Simulation summary

## HgZn2Te3 (space group Pm), Sb substituting for Zn (site 4 of 4), 1 in 8
MS-B86bl results
remark: doubtful: it includes the strain energy of another functional's geometry
energy of substitution: 2.30 eV

## B11 TiAg, Au at the Ti position, 1 in every 16 substituted
vdW-DF2 results
remark: doubtful: it includes the strain energy of another functional's geometry
energy of substitution: 0.34 eV